Computed values

HSE06-D3(BJ)//r²SCAN+rVV10 predicts that a neutral As atom on N's site in clean AlN(11-20) (1.07 nm² cell) (remark: r2SCAN+rVV10 missed its lab check) has a segregation energy from the fifth atomic layer to the surface layer, negative if favorable of -4.18 eV, a segregation energy from the fifth atomic layer to the second atomic layer (negative if favourable) of -0.66 eV, a segregation energy from the fifth atomic layer to the third atomic layer, negative if favourable of -0.44 eV and a segregation energy from the fifth atomic layer to the fourth atomic layer (negative if favourable) of -0.05 eV.